[r²SCAN] Ta2WAl9 (Fmmm) (remark: doubtful: it includes the strain energy of another functional's geometry): heat of formation = -0.29 eV/atom